Q: What does DFT-PBEsol give for ErSi2 (space group P6/mmm) (+2% uniaxial strain along [0001], other dimensions held) (remark: doubtful: the cells may be in different spin or electronic states, so their differences needn't come from the stated change)?
A: The density of states within about 0.2 eV of the Fermi level is 3.439 states/eV per atom, the mean Fermi velocity is 0.591 10⁵ m/s, the spin polarisation near the Fermi level is -90.20 %, the largest spin moment on one atom is 2.372 μB and the energy relative to the unstrained cell is 34.69 meV/atom.